Computed values

When the band of the Si-F stretch of F bonded to Si (mixed with the motion of the slab's own bonds; 8 modes per cell) on α-cristobalite SiO2(101) with 4.9 F per nm² (1.6 nm² cell) is calculated with PBEsol, the mean length of the stretching bonds is 1.580 Å.
When the band of the antisymmetric B-H stretch of BH2 bonded to Si (one mode per cell) at the reacting site after the step BH3(g) → BH2* + H* (at two bonded surface atoms (bare Si and bare Si)) on Si(110) covered with hydrogen except at the reacting site (1.3 nm² cell) is calculated with r2SCAN+rVV10 (remark: the product may have lower forms), the mean length of the stretching bonds is 1.192 Å and the Cartesian force constant between the bond's two atoms (along the bond) is 22.3 eV/Å².